CaPtGa in Pnma, (101) surface, ending in Ca2Pt over Ga by r2SCAN meta-GGA => mean in-plane tensile surface stress 0.6 N/m